CaLaPd2As2 (space group P-3m1) by r²SCAN+D3(BJ) => formation energy -1.26 eV per atom
BaSrAuAs (space group F$\bar{4}$3m) by DFT-PBEsol => formation energy -0.93 eV per atom